DFT results

* bare TiN(100) versus amorphous SiO2 with 4.1 OH per nm², initial uptake of WCl5 with no inhibitor, precursor at 10 Pa: transition-state theory on r²SCAN+rVV10 (no better than guessing on published processes) (remark: this method missed its lab check on sticking probabilities; first steps on ideal surfaces, not a film's selectivity; one patch of a glass that a learned potential made; the slab has a lower form; this approach missed its lab check on selectivity; uptake on TiN(100) may be too high) log10 of the uptake rate on TiN(100) over that on SiO2 (250 °C) 0.1, log10 of the uptake rate on TiN(100) over that on SiO2 (400 °C) 0.7, log10 of the uptake rate on TiN(100) over that on SiO2 (550 °C) 1.2